Simulation summary

| Crystal | Symmetry | Method | Result |
|---|---|---|---|
| KNb₂O₆Y | P4/mmm, tetragonal | MACE-MPA-0 (machine-learned potential) | shear modulus (Hill average) 63.84 GPa; Young's modulus (Hill average) 171.0 GPa; elastic constant C11 316.0 GPa; elastic constant C12 100.0 GPa; elastic constant C13 101.8 GPa; elastic constant C33 357.1 GPa |
| Hf₃N₂ | R3m, rhombohedral | DFT-PBE | density 13.38 g/cm³; mean distance to the nearest neighbour 2.254 Å; lattice constant a 3.189 Å; lattice constant c 23.82 Å; mean distance from the Hf site to its first shell of neighbours 2.272 Å |